Calculations on Pb on Zn's site in zinc-blende ZnSe [F-43m] (charge +2) with r2SCAN yield a mean Bader charge per atom for 4 Se atoms lying 2.7 Å from the defect center of -0.66 e and a mean Bader charge per atom for 11 Zn atoms lying 4.1 Å from the defect center of 0.80 e.